Computed values

| formula | symmetry | functional | shear modulus [GPa] | Young's modulus [GPa] |
|---|---|---|---|---|
| orthorhombic NiScB4 | Cmmm | r²SCAN | 156 | 379 |
| tetragonal Pd11Se10 | P4/mmm | PBEsol | 28 | 76 |
| orthorhombic Ga6Sr5O14 | Cmc2_1 | r²SCAN | 25 | 68 |
| rhombohedral SnLa2Te | R-3m | r²SCAN | 27 | 69 |